Calculated properties

Formula & Space group & System & Method & ΔQ in the one-dimensional configuration coordinate diagram (0/-1) [amu^½ Å] & ΔR_max between charge states 0 and -1 [angstrom] \\
\hline
monoclinic HfO2 & P21/c & vanadium on the Hf site, net spin 1 μB at charge 0 and 2 μB at charge -1 & HISS & 2.10 & 0.14 \\